Within ωB97X-D3(BJ), gaseous P(NEtMe)2(OH)⁺ (doublet, cation of: bis(ethylmethylamino)(hydroxy)phosphine) is found to have a shortest P-N distance (center to ligand) of 1.614 Å, a longest P-N distance (center to ligand) of 1.637 Å, a P-O distance of 1.599 Å, a N-P-N angle of 111 degrees, a smallest N-P-O angle of 101 degrees and a largest N-P-O angle of 113 degrees.